{"compound": "CuYTe2", "space_group": "P3m1", "system": "temperature: 600, bands: hse06, carriers: electrons, doping: 19", "method": "AMSET without the carriers' screening of phonons (r2SCAN's bands fitted to HSE06's, with spin-orbit coupling)", "mobility of electrons at 600 K by AMSET [cm²/(V s)]": 25, "mobility of electrons at 600 K by AMSET along the second-best axis [cm²/(V s)]": 35, "share of polar phonons in the pure crystal's scattering of electrons at 600 K [%]": 94, "rate at which polar phonons scatter electrons in the pure crystal at 600 K [per ps]": 114.7, "mobility with 10¹⁹ electrons per cm³ at 600 K by AMSET [cm²/(V s)]": 23, "conductivity with 10¹⁹ electrons per cm³ at 600 K by AMSET [S/cm]": 36}
{"compound": "Mo2SeS3", "space_group": "P3m1", "method": "AMSET without the carriers' screening of phonons (r2SCAN's bands fitted to HSE06's, with spin-orbit coupling)", "mobility of electrons at 600 K by AMSET [cm²/(V s)]": 150, "peak power factor with electrons at 600 K by AMSET [μW/(cm K²)]": 43.6, "Seebeck coefficient with 10¹⁹ electrons per cm³ at 600 K by AMSET [μV/K]": -425, "peak figure of merit with electrons at 600 K for an assumed lattice": 1.58, "mobility of electrons at 600 K by AMSET along the second-best axis [cm²/(V s)]": 219, "rate at which polar phonons scatter electrons in the pure crystal at 600 K [per ps]": 4.2}